Calculated properties

formula & functional & remark & result \\
\hline
the reaction Al(CH3)F2* → AlF2* + CH3* on Al/Co-terminated CoAl(110) & harmonic transition-state theory on optB88-vdW//rev-vdW-DF2 & the same calculation in rev-vdW-DF2 missed its lab check on barriers; no saddle, as the path falls straight to the products & log10 of the forward rate constant in s⁻¹ (200 °C) 8.8; log10 of the forward rate constant in s⁻¹ (300 °C) 9.3; log10 of the forward rate constant in s⁻¹ (400 °C) 9.7; log10 of the backward rate constant in s⁻¹ (300 °C, per site at unit coverages) 8.0; log10 of the reaction probability per collision from the gas (300 °C) 0.0 \\
scission of SiF₃N(CH₃)₂* into SiF₂N(CH₃)₂* and F* on Si-terminated MnP-type RhSi(011) (cell axes ordered b < a < c) & harmonic transition-state theory on r2SCAN+rVV10//rev-vdW-DF2 & the same calculation in rev-vdW-DF2 missed its lab check on barriers; the saddle is mainly another motion than the bond's breaking & log10 of the forward rate constant in s⁻¹ (200 °C) 9.6; log10 of the forward rate constant in s⁻¹ (300 °C) 10.1; log10 of the forward rate constant in s⁻¹ (400 °C) 10.4; log10 of the backward rate constant in s⁻¹ (300 °C, per site at unit coverages) -2.0; log10 of the reaction probability per collision from the gas (300 °C) 0.0 \\
surface reaction NH₃* + I* ⟶ NH₂* + HI* on the Mo(321) slab & harmonic transition-state theory on RPBE//rev-vdW-DF2 & - & log10 of the forward rate constant in s⁻¹ (200 °C, per site at unit coverages) -1.9; log10 of the forward rate constant in s⁻¹ (300 °C, per site at unit coverages) 0.6; log10 of the forward rate constant in s⁻¹ (400 °C, per site at unit coverages) 2.3; log10 of the backward rate constant in s⁻¹ (300 °C, per site at unit coverages) 10.6 \\
*SiHOCH₃ → *CH₃O + *SiH on the Si-terminated (101̄2) facet of NbSi₂ & harmonic transition-state theory on RPBE//rev-vdW-DF2 & the surface itself rearranges & log10 of the forward rate constant in s⁻¹ (200 °C) 9.3; log10 of the forward rate constant in s⁻¹ (300 °C) 9.9; log10 of the forward rate constant in s⁻¹ (400 °C) 10.2 \\